rhombohedral Y2Co17: calculated and measured properties

Net moment. Calculations give 1.512 μB/atom with r2SCAN meta-GGA and 1.353 μB/atom with GGA-PBE. Measurements give 1.42 μB (saturation moment per atom, Th2Zn17 type).